phenakite-type LiZnAsO$_{4}$, neutral O vacancy (VO), O-rich regime / r2SCAN / defect formation enthalpy ΔH$_{f}$ 2.96 eV
rhombohedral InSb$_{2}$Te$_{4}$ (space group R$\bar{3}$m, #166), neutral Te vacancy (VTe), Te-rich regime / r²SCAN+rVV10 / defect formation enthalpy ΔH$_{f}$ 1.21 eV
cubic RhPdIn$_{2}$ (space group Fm$\bar{3}$m, #225), neutral Pd vacancy (VPd), Pd-rich regime / r2SCAN / defect formation enthalpy ΔH$_{f}$ 0.58 eV
W2ReC3 (space group P-62m), neutral C vacancy, C-rich / r2SCAN / defect formation enthalpy ΔH$_{f}$ 2.34 eV
Mn3MoN4 (space group P63/mmc), neutral N vacancy, N-rich / r2SCAN / defect formation enthalpy ΔH$_{f}$ 0.92 eV
rhombohedral Sr$_{5}$Bi$_{2}$Te$_{2}$ (space group R3, #146), neutral Te vacancy (VTe), Te-rich regime / r²SCAN+rVV10 / defect formation enthalpy ΔH$_{f}$ 4.55 eV
rhombohedral NaBa$_{2}$SrCdAsS$_{3}$ (space group R3m, #160), neutral S vacancy (VS), S-rich regime / r2SCAN / defect formation enthalpy ΔH$_{f}$ 4.36 eV
hexagonal Ca$_{2}$In$_{2}$As$_{2}$Te (space group P6$_{3}$/mmc, #194), neutral Te vacancy (VTe), Te-rich regime / r²SCAN+rVV10 / defect formation enthalpy ΔH$_{f}$ 4.23 eV
BaPtAu4 (space group P-6m2), neutral Pt vacancy, Pt-rich / r2SCAN / defect formation enthalpy ΔH$_{f}$ 0.54 eV
triclinic AgIn$_{3}$Se$_{5}$ (space group P1, #1), neutral Ag vacancy (VAg), Ag-rich regime / r²SCAN+rVV10 / defect formation enthalpy ΔH$_{f}$ 1.19 eV
monoclinic Ba$_{3}$Ge$_{2}$Si$_{2}$Te (space group Cm, #8), neutral Te vacancy (VTe), Te-rich regime / r²SCAN+rVV10 / defect formation enthalpy ΔH$_{f}$ 3.91 eV
orthorhombic Cs$_{12}$Ag$_{5}$BiCuTa$_{5}$Te$_{20}$Se$_{4}$ (space group F222, #22), neutral Ag vacancy (VAg), Ag-rich regime / r²SCAN+rVV10 / defect formation enthalpy ΔH$_{f}$ 1.27 eV
orthorhombic ordered In$_{0.5}$Al$_{0.5}$N (space group Pmc2$_{1}$, #26), neutral N vacancy (VN), N-rich regime / r2SCAN / defect formation enthalpy ΔH$_{f}$ 2.76 eV
tetragonal Ni$_{10}$Pd$_{5}$In$_{5}$N$_{3}$ (space group P4/mmm, #123), neutral N vacancy (VN), N-rich regime / r2SCAN / defect formation enthalpy ΔH$_{f}$ 0.43 eV
tetragonal CaBe$_{2}$N$_{2}$ (space group I4/mcm, #140), neutral N vacancy (VN), N-rich regime / r2SCAN / defect formation enthalpy ΔH$_{f}$ 4.30 eV
orthorhombic Cs$_{2}$Cd$_{3}$S$_{4}$ (space group Ccce, #68), neutral Cd vacancy (VCd), Cd-rich regime / r²SCAN+rVV10 / defect formation enthalpy ΔH$_{f}$ 3.12 eV
tetragonal Be$_{2}$GeTe$_{4}$ (space group I$\bar{4}$2m, #121), neutral Ge vacancy (VGe), Ge-rich regime / r²SCAN+rVV10 / defect formation enthalpy ΔH$_{f}$ 1.00 eV
Gd2Mo3O12 (space group P-421m), neutral Mo vacancy, Mo-rich / r2SCAN / defect formation enthalpy ΔH$_{f}$ 11.59 eV
Sc9Co4Ga3 (space group P4/mmm), neutral Sc vacancy, Sc-rich / r2SCAN / defect formation enthalpy ΔH$_{f}$ 0.64 eV
Ca7Cd4As4Te5 (space group R-3m), neutral Te vacancy, Te-rich / r²SCAN+rVV10 / defect formation enthalpy ΔH$_{f}$ 4.52 eV
triclinic CaMgMo$_{6}$S$_{8}$ (space group P1, #1), neutral S vacancy (VS), S-rich regime / r²SCAN+rVV10 / defect formation enthalpy ΔH$_{f}$ 3.75 eV
trigonal LiHf$_{2}$N$_{3}$ (space group P$\bar{3}$m1, #164), neutral N vacancy (VN), N-rich regime / PBEsol / defect formation enthalpy ΔH$_{f}$ 3.80 eV
monoclinic Li$_{2}$Mg$_{2}$Hf$_{3}$N$_{6}$ (space group C2/m, #12), neutral N vacancy (VN), N-rich regime / r2SCAN / defect formation enthalpy ΔH$_{f}$ 4.35 eV
K2CuBi (space group Cmcm), neutral Cu vacancy, Cu-rich / r2SCAN / defect formation enthalpy ΔH$_{f}$ 0.21 eV
YIrZn (space group Pnma), neutral Zn vacancy, Zn-rich / r2SCAN / defect formation enthalpy ΔH$_{f}$ 1.84 eV
rhombohedral NaInSe$_{2}$ (space group R$\bar{3}$m, #166), neutral In vacancy (VIn), In-rich regime / r²SCAN+rVV10 / defect formation enthalpy ΔH$_{f}$ 5.00 eV
Ba3Ge2Se2 (space group Amm2), neutral Se vacancy, Se-rich / r²SCAN+rVV10 / defect formation enthalpy ΔH$_{f}$ 4.13 eV
Sr2ThAs2Se (space group P-3m1), neutral Se vacancy, Se-rich / r2SCAN / defect formation enthalpy ΔH$_{f}$ 4.65 eV
CdHfO3 (space group Pnma), neutral O vacancy, O-rich / r2SCAN / defect formation enthalpy ΔH$_{f}$ 4.98 eV
trigonal Li$_{2}$ZrN$_{2}$ (space group P$\bar{3}$m1, #164), neutral N vacancy (VN), N-rich regime / r2SCAN / defect formation enthalpy ΔH$_{f}$ 4.43 eV
pyrochlore La$_{2}$Ir$_{2}$O$_{7}$, neutral O vacancy (VO), O-rich regime / r2SCAN / defect formation enthalpy ΔH$_{f}$ 4.07 eV
garnet-type Na$_{3}$Sc$_{2}$V$_{3}$O$_{12}$, neutral O vacancy (Vac$_\text{O}$), O-rich regime / r2SCAN / defect formation enthalpy ΔH$_{f}$ 5.59 eV